When Zn-on-Al substitutional defect near the amorphous Al₂O₃/amorphous InGaZn₄O₇ heterointerface (0.4 Å into the amorphous InGaZn4O7 from interface 1, at a site bonded to 5 O) is calculated with hybrid DFT (HSE06) (remark: one site in one model; shallow levels aren't counted), the stable charge with the Fermi level at the VBM of amorphous InGaZn4O7 is 0.00 e and the stable charge with the Fermi level at the CBM of amorphous InGaZn4O7 is -1 e.